PBEsol predicts that v_{O}[0] in PdBaSbO6 (P312) (27-atom cell, μi = μi(pure element)) has a defect formation energy of 0.81 eV. SevenNet-l3i5 (machine-learned potential) gives O_{i}[0] in Pd2LaO4 (I4_1/a) (28-atom cell, μi = μi(pure element)) a defect formation energy of 1.15 eV. SevenNet-l3i5 (machine-learned potential) predicts that Rh_{W}[0] in ordered W0.5Mo0.5RhCo2 (Amm2) (32-atom cell, μi = μi(pure element)) has a defect formation energy of 0.68 eV. MACE-MPA-0 (machine-learned potential) gives Hf_{Zr}[0] in V2Zr2HfN5 (R-3m) (40-atom cell, μi = μi(pure element)) a defect formation energy of -0.33 eV. r²SCAN gives v_{Cd}[0] (site 2 of 5) in Hg2Cd5Se7 (P1) (28-atom cell, μi = μi(pure element)) a defect formation energy of 3.60 eV. HSE06 gives v_{N}[0] (next to 1 Ge and 3 Si) in ordered Sn0.5GeSi1.5N4 (Imm2) (28-atom cell, μi = μi(pure element)) (remark: doubtful: it includes the strain energy of another functional's geometry) a defect formation energy of 4.46 eV. r²SCAN predicts that a neutral Mg vacancy in Li2MgZnN2 (R3m) (24-atom cell, from the pure elements) has a defect formation energy of 4.45 eV. N12 predicts that v_{Te}[0] (next to 1 Ca, 3 Pb and 2 Sn) in SnPb2CaTe4 (P2/m) (32-atom cell, μi = μi(pure element)) (remark: doubtful: it includes the strain energy of another functional's geometry) has a defect formation energy of 1.98 eV. r²SCAN predicts that a neutral Cd vacancy (site 1 of 2) in Cd2Zn3S5 (Cm) (30-atom cell, from the pure elements) has a defect formation energy of 4.37 eV. r2SCAN+SOC gives a neutral Sn interstitial in NiSn2 (Fm-3m) (24-atom cell, Sn-rich) (remark: doubtful) a defect formation energy of 4.32 eV. r²SCAN gives Pd_{Bi}[0] in BiPd6Ta (P4/mmm) (32-atom cell, μi = μi(pure element)) a defect formation energy of -0.43 eV. r²SCAN gives v_{Ca}[0] in Pd2Sc2Ca (P4/mbm) (30-atom cell, μi = μi(pure element)) a defect formation energy of 1.00 eV. r²SCAN gives a neutral In interstitial in In6GaAs6Sb (P1) (28-atom cell, from the pure elements) (remark: doubtful) a defect formation energy of 2.37 eV. r2SCAN-L predicts that O_{i}[0] in AgF3 (Im-3) (32-atom host supercell, F-rich regime) (remark: doubtful: it includes the strain energy of another functional's geometry) has a defect formation energy of 1.34 eV. vdW-DF2 gives Sb_{Ge}[0] (site 2 of 2) in La8Ge5Sb (I-4) (28-atom cell, μi = μi(pure element)) (remark: doubtful: it includes the strain energy of another functional's geometry) a defect formation energy of -0.26 eV. r²SCAN predicts that Al_{In}[0] (site 1 of 3) in ordered Sc0.5In0.375Al0.125N (Pm) (32-atom cell, μi = μi(pure element)) has a defect formation energy of -2.34 eV. r2SCAN+rVV10 predicts that v_{Ta}[0] (site 3 of 3) in CrTa5 (Cmmm) (24-atom host supercell, Ta-rich regime) has a defect formation energy of 3.05 eV. LDA gives v_{N}[0] (site 3 of 3) in Cr3WNb4N4 (Amm2) (24-atom cell, μi = μi(pure element)) (remark: doubtful: it includes the strain energy of another functional's geometry) a defect formation energy of 3.45 eV. PBEsol predicts that a neutral O vacancy in Rb2Cd2OSe2 (C2/m) (28-atom cell, from the pure elements) has a defect formation energy of 2.69 eV. r2SCAN+rVV10 predicts that Se_{i}[0] in SnK2Se3 (P-1) (36-atom cell, μi = μi(pure element)) (remark: doubtful: it includes the strain energy of another functional's geometry) has a defect formation energy of 0.50 eV. r2SCAN+SOC predicts that v_{N}[0] (next to 5 Sc and 1 Y) in Sc7YN8 (Fm-3m) (32-atom cell, μi = μi(pure element)) (remark: doubtful) has a defect formation energy of 3.82 eV. HSE06 gives Pt_{Ag}[0] in AgPt6Zr (P4/mmm) (32-atom cell, μi = μi(pure element)) (remark: doubtful: it includes the strain energy of another functional's geometry) a defect formation energy of -0.05 eV. r²SCAN gives v_{Br}[0] in ordered Rb0.5K0.5Br0.5I0.5 (P4/mmm) (32-atom cell, μi = μi(pure element)) (remark: doubtful: it includes the strain energy of another functional's geometry) a defect formation energy of 4.49 eV. HSE06 gives a neutral Cr vacancy in AgCr4AlS8 (F-43m) (28-atom cell, from the pure elements) (remark: not the ground state; doubtful: it includes the strain energy of another functional's geometry) a defect formation energy of 5.70 eV. HSE06+D3(BJ) gives v_{S}[0] (site 4 of 6) in Sn3TiS6Se2 (P3m1) (36-atom cell, μi = μi(pure element)) (remark: doubtful: it includes the strain energy of another functional's geometry) a defect formation energy of 1.90 eV. MACE-MPA-0 (machine-learned potential) gives W_{Pd}[0] in Pd12W (Im-3) (26-atom host supercell, W-rich regime) a defect formation energy of 0.00 eV. PBEsol predicts that a neutral Sb-on-As antisite (site 1 of 2) in Ga7PAs2Sb4 (Imm2) (28-atom cell, from the pure elements) has a defect formation energy of 0.38 eV. optB86b-vdW predicts that a neutral Mg-on-In antisite in SrMg5In2 (Immm) (24-atom cell, from the pure elements) (remark: doubtful: it includes the strain energy of another functional's geometry) has a defect formation energy of 0.90 eV. r²SCAN gives Cu_{i}[0] in La2PoH4 (R-3m) (49-atom cell, μi = μi(pure element)) a defect formation energy of 1.49 eV. PBEsol predicts that v_{N}[0] (site 2 of 3) in Zr7CN6 (C2/m) (42-atom cell, μi = μi(pure element)) has a defect formation energy of 3.18 eV. r²SCAN gives v_{Co}[0] (next to 4 Al and 4 Ga) in AlGa2Co3 (P4/mmm) (24-atom cell, μi = μi(pure element)) (remark: doubtful: it includes the strain energy of another functional's geometry) a defect formation energy of 0.38 eV. PBEsol gives a neutral Rh-on-Ga antisite in Mg3RhPd2Ga3 (P-62m) (27-atom cell, from the pure elements) a defect formation energy of 1.07 eV.